{"compound": "Zr3CrSe8", "space_group": "P-3m1", "method": "HSE06", "largest on-site spin moment [μ_B]": 3.088}
{"compound": "Ru3Ir4Co", "space_group": "No. 38", "system": "+1.5% [100] uniaxial strain", "method": "MACE-MPA-0 (machine-learned potential)", "volume per atom [A^3/atom]": 14}
{"compound": "Ni2CuIn", "space_group": "No. 123", "method": "MACE-MPA-0 (machine-learned potential)", "volume per atom [A^3/atom]": 13}
{"compound": "Pt3Cu2", "space_group": "No. 166", "system": "under 10 GPa pressure", "method": "r²SCAN", "volume per atom [A^3/atom]": 13}
{"compound": "YAgSe2", "space_group": "No. 113", "method": "MS-B86bl", "hole conductivity effective mass (directional harmonic mean) [m_0]": 0.500}
{"compound": "paramontroseite VO2", "system": "biaxially strained by -2.4% in the (010) plane", "method": "SOGGA11", "magnetic moment [μB per atom]": 0.3}
{"compound": "BaCuO2", "space_group": "No. 65", "system": "+1.6% [010] uniaxial strain", "method": "vdW-DF-cx", "calculated VBM–CBM gap [eV]": 0.0}
{"compound": "CaAu4Bi4", "space_group": "No. 87", "method": "HSEsol", "calculated VBM–CBM gap [eV]": 0.0}